Simulation summary

Compound, Space group, Case, Theory, Remark, Result
rhombohedral La4Ga2Al, R-3m, "point defect Cu(Ga), 1-in-8 replacement", r²SCAN, -, electronic density of states near the Fermi level (within about 0.4 eV) 0.876 states/eV per atom
trigonal V2CoNi2Si4, P3m1, "point defect Au(Ni) (next to 2 Si and 6 V), 1-in-8 replacement", r²SCAN, doubtful, electronic density of states near the Fermi level (within about 0.4 eV) 0.502 states/eV per atom; DOS spin polarization near EF 2.18 %; total spin magnetic moment of the cell 0.397 μ_B; maximum local spin moment 1.884 μ_B
tetragonal NbMoNi2Al4, P-4m2, "neutral point defect V(Mo), periodic cell with 32 atoms", r2SCAN+SOC, -, electronic density of states near the Fermi level (within about 0.4 eV) 0.783 states/eV per atom
ZrNiBi, F-43m, "Pt substituting for Ni, 1 in 8", GGA-PBEsol, -, electronic density of states near the Fermi level (within about 0.4 eV) 0.688 states/eV per atom
monoclinic WB, C2/c, -, SOGGA11, -, electronic density of states near the Fermi level (within about 0.4 eV) 0.373 states/eV per atom
TaCuGe2, P4/nmm, "neutral Cu-on-Ta antisite, 32-atom cell", r²SCAN, -, electronic density of states near the Fermi level (within about 0.4 eV) 0.234 states/eV per atom
CaCuAl, P31m, "Zn substituting for Al, 1 in 9", OFR2, -, electronic density of states near the Fermi level (within about 0.4 eV) 0.541 states/eV per atom
hexagonal Co2Al5, P63/mmc, "point defect As(Co) (12-fold site), 1-in-8 replacement", DFT-LDA, -, electronic density of states near the Fermi level (within about 0.4 eV) 0.315 states/eV per atom
ZrVPt6, P4/mmm, -, r2SCAN+D3(BJ), -, electronic density of states near the Fermi level (within about 0.4 eV) 0.576 states/eV per atom; DOS spin polarization near EF 43.43 %; maximum local spin moment 1.766 μ_B
tetragonal LaPd9In2, P4/mmm, "point defect Ga(In), 1-in-4 replacement", GGA-PBEsol, -, electronic density of states near the Fermi level (within about 0.4 eV) 0.667 states/eV per atom
orthorhombic Cu2GeS3, Imm2, "point defect Pt(Ge), 1-in-5 replacement", r2SCAN+SOC, -, electronic density of states near the Fermi level (within about 0.4 eV) 0.248 states/eV per atom
A15 Nb3Ge, Pm-3n, "point defect Sc(Nb), 8.33% Sc substitution", HSE, -, electronic density of states near the Fermi level (within about 0.4 eV) 0.789 states/eV per atom